Computed values

Q: What does HSE06 hybrid DFT give for CdZr2 [#194] (on the lattice of Zr2In)?
A: The calculated band gap E_g is 0.0 eV.

Task: estimate the rev-vdW-DF2 result for InN4Sc2Y [#65].
Answer: calculated band gap E_g 0.8 eV

Q: What does r2SCAN meta-GGA give for Sc3TiN4 [Cmmm]?
A: The density of states N(E) averaged over approximately E_F ± 0.2 eV is 0.179 states/eV per atom.

Q: What does r²SCAN+D3(BJ) give for Cl6Li2Os [#148]?
A: The net magnetic moment μ is 0.2 μ_B/atom.